DFT results

1. TiN (titanium nitride), at 6 gigapascals: PBE density of states within about 0.2 eV of the Fermi level 0.412 states/eV per atom, mean Fermi velocity 7.192 10⁵ m/s
2. CdBe4S4Te in R3m: LAK calculated band gap 0.00 eV
3. NaInClI in P4/mmm, No. 123: PBEsol volume 33.0 Å³ per atom
4. BaSrScTaO6 in P4/nmm, No. 129: MACE-MPA-0 (machine-learned potential) volume 14.0 Å³ per atom
5. Nb2SnMoS8, freestanding sheet: PBEsol density of states within about 0.2 eV of the Fermi level 0.412 states/eV per atom
6. lonsdaleite (carbon) in P6_3/mmc, No. 194, -1% isotropic strain within the (0001) plane: SCC-DFTB (tight binding) lowest optical phonon at the zone centre (negative if imaginary) 576.3 cm⁻¹
7. LiAlTe2 (lithium aluminum telluride) in R3m, No. 160: PBE (remark: without LO-TO splitting) top optical phonon 385 cm⁻¹
8. 8H-ZnS in P63mc: PBE+D3 mean electron mass 0.18 electron masses [experiment: ZnS (hexagonal (C6v)): electron mass = 0.28 m_e (single crystal)]